| formula | symmetry | system | method | result |
|---|---|---|---|---|
| BeCu2GeS4 | #82 | -1% biaxial strain parallel to (001) | PBEsol | median photon energy hν for optical transitions 4.532 eV; strain energy 1.382 meV/atom; average in-plane stress (σxx + σyy)/2 (tensile > 0) -1.235 GPa |
| BiAlBr6 | #148 | - | r2SCAN | median photon energy hν for optical transitions 5.088 eV |
| Mg4SSe2Te | #5 | - | N12 | median photon energy hν for optical transitions 5.958 eV; relative energy vs. I-42m ordering 6.065 meV/atom |
| Sr3MoO6 | #12 | external pressure of 20 GPa | mBEEF | median photon energy hν for optical transitions 8.698 eV |